DFT results

UB2O6 (C2/c), sheet, 1 layer by PBEsol+U+D4 => cleavage energy 0.33 J/m2
vanadium selenide (V<sub>2</sub>Se<sub>3</sub>), neutral selenium vacancy defect (site 3 of 3) in a sheet, 30-atom cell, V-rich by DFT-LDA (remark: doubtful: it includes the strain energy of another functional's geometry) => defect formation energy 0.96 eV
indium tin antimonide (InSnSb) (P3m1, No. 156) by HSE06 hybrid DFT => density of states within about 0.4 eV of the Fermi level 0.343 states/eV per atom
GaAl<sub>4</sub>N<sub>3</sub>As<sub>2</sub> (P1, No. 1) by HSE06 hybrid DFT => calculated band gap 1.84 eV
Sr-Y-Ni-Ga compound SrY<sub>2</sub>Ni<sub>4</sub>Ga<sub>2</sub> (C2/m, No. 12) by PET-OMat-S (machine-learned potential) => volume 18.8 Å³/atom
cesium rhodium nickel sulfide (Cs<sub>2</sub>Rh<sub>2</sub>NiS<sub>4</sub>) (Fmmm, No. 69), (110) facet, 7.6 Å film by PBEsol+DMFT => largest lasting moment of a d shell in the paramagnet 0.411 μB, largest instantaneous moment of a d shell 1.255 μB
In<sub>3</sub>P<sub>2</sub>As (C2, No. 5), (100) facet, 6.3 Å film by HSE06 hybrid DFT => surface energy 0.67 J/m2
calcium gold arsenide (CaAuAs) (P-6m2, No. 187), (11-20) facet, 10.8 Å film by r2SCAN meta-GGA => surface energy 0.84 J/m2
Nb<sub>4</sub>Cu<sub>8</sub>K<sub>4</sub>TeSe<sub>15</sub> (Cm, No. 8) by HSEsol => calculated widest gap near the Fermi level 2.240 eV, calculated gap between filled and empty levels 2.240 eV
AgAuC<sub>4</sub>N<sub>4</sub> (P2/c, No. 13), copper replacing silver, 1 in 4 by DD-r2SCANH => calculated widest gap near the Fermi level 4.800 eV, calculated gap between filled and empty levels 4.800 eV
Zn<sub>4</sub>CdS<sub>2</sub>Se<sub>3</sub> (R3m, No. 160) by DFT-LDA => calculated band gap 0.95 eV
bismuth selenide (R-3c, No. 167), antimony replacing bismuth, 1 in 12 by r2SCAN meta-GGA => lattice constant a 7.422 Å, lattice constant c 19.72 Å, mean distance from the doped site to its 6 nearest neighbours 2.884 Å, change in volume per atom -0.345 %
Ir-Rh-Al-Ga compound Ir<sub>3</sub>Rh<sub>15</sub>Al<sub>16</sub>Ga<sub>2</sub> (C2/m, No. 12), close pair by PET-OMat-S (machine-learned potential) => interaction energy of the pair (negative for attraction) 0.001 eV
Sr<sub>4</sub>Pd<sub>4</sub>Au<sub>4</sub>As<sub>4</sub>Bi<sub>3</sub>Sb (I4mm, No. 107) by rVV10 => density of states within about 0.4 eV of the Fermi level 0.431 states/eV per atom
GaY<sub>4</sub>AsS<sub>2</sub> (P2/m, No. 10), neutral antisite gallium on the sulfur sublattice (site 1 of 2), 32-atom cell by DFT-LDA => density of states within about 0.4 eV of the Fermi level 0.432 states/eV per atom
tin germanide (Sn<sub>3</sub>Ge<sub>11</sub>) (R3m, No. 160), indium replacing tin (site 2 of 3), 1 in 9 by r2SCAN meta-GGA => lattice constant a 4.146 Å, lattice constant c 71.63 Å, mean distance from the doped site to its 4 nearest neighbours 2.589 Å, change in volume per atom -0.143 %